DFT results

Crystal; Space group; Functional; Result
Ag2GeTe2Se; Cmc21; r2SCAN+rVV10; "avg. on-site spring constant k of Ag 51 N/m; avg. on-site spring constant k of Ge 155 N/m; avg. on-site spring constant k of Te 112 N/m; avg. on-site spring constant k of Se 103 N/m"
Mg2ZnSb2; Ibam; r2SCAN; "avg. on-site spring constant k of Mg 44 N/m; avg. on-site spring constant k of Zn 65 N/m; avg. on-site spring constant k of Sb 87 N/m"
Sc4AsTe3; Cmmm; r2SCAN; "avg. on-site spring constant k of Sc 85 N/m; avg. on-site spring constant k of As 152 N/m; avg. on-site spring constant k of Te 105 N/m"
Sr2CaBiN; P4/mmm; r2SCAN+rVV10; "avg. on-site spring constant k of Sr 83 N/m; avg. on-site spring constant k of Ca 69 N/m; avg. on-site spring constant k of Bi 60 N/m; avg. on-site spring constant k of N 97 N/m"
VO(SeO3)·H2O; P-1; r2SCAN+U+rVV10; "avg. on-site spring constant k of V 492 N/m; avg. on-site spring constant k of H 273 N/m; avg. on-site spring constant k of Se 524 N/m; avg. on-site spring constant k of O 322 N/m"
CuV3O8; P-1; r2SCAN; "avg. on-site spring constant k of Cu 191 N/m; avg. on-site spring constant k of V 579 N/m; avg. on-site spring constant k of O 233 N/m"
PtIn6Ga2O8; Fm-3m; r2SCAN; "avg. on-site spring constant k of Pt 356 N/m; avg. on-site spring constant k of In 189 N/m; avg. on-site spring constant k of Ga 291 N/m; avg. on-site spring constant k of O 171 N/m"
ZnBeS2; R3m; r2SCAN; "avg. on-site spring constant k of Zn 138 N/m; avg. on-site spring constant k of Be 113 N/m; avg. on-site spring constant k of S 175 N/m"